- Al4B2O (space group Cm): SCAN (remark: doubtful: it includes the strain energy of another functional's geometry) energy of mixing from B6O and Al6O in the R-3m structure 218.8 meV/atom